Computed values

Compound	Symmetry	System	Theory	Result
Pt5Ag3	Cmmm	-	r2SCAN	length of lattice vector a 7.800 Å; b lattice parameter 8.150 Å; c-axis lattice parameter 3.996 Å
tetragonal Ni3Sn	I4/mmm, No. 139	Pb_Sn center, 1 in 8	r2SCAN	length of lattice vector a 3.770 Å; c-axis lattice parameter 7.124 Å; avg. dopant–NN distance (12 neighbors) 2.649 Å; relative change in mean atomic volume 0.738 %
cubic NbWMn4	F-43m, No. 216	Ti_W center, 1 in 4	PBEsol	length of lattice vector a 6.675 Å; avg. dopant–NN distance (16 neighbors) 2.802 Å; relative change in mean atomic volume 0.226 %
hexagonal GdInO3	-	F_O center (site 4 of 4), 1 in 18	PBEsol	length of lattice vector a 6.339 Å; c-axis lattice parameter 12.43 Å; avg. dopant–NN distance (4 neighbors) 2.429 Å; relative change in mean atomic volume 1.293 %